First-principles data

Crystal; System; Functional; Remark; Highest phonon wavenumber at q = 0 (without LO–TO splitting) [cm^-1]
zirconium disulfide; ultrathin sheet, on the lattice of TaS2; SevenNet-l3i5 (machine-learned potential); without LO-TO splitting; 380
MgCu2-type ScAl2; -; PET-OMat-S (machine-learned potential); without LO-TO splitting; 461